Formula; Case; Theory; Remark; QCC C_Q for In-115 [MHz]; Quadrupolar asymmetry
amorphous In-Ga-Zn-O (In:Ga:Zn = 10:1:1); In atom (bonded to 5 O at 2.07 to 2.17 Å) (the lower in coupling of 2 such), undefected host, quenched structure no. 2; r2SCAN; "such values missed their lab check, which had only other elements; a learned potential made the glass"; 192; 0.71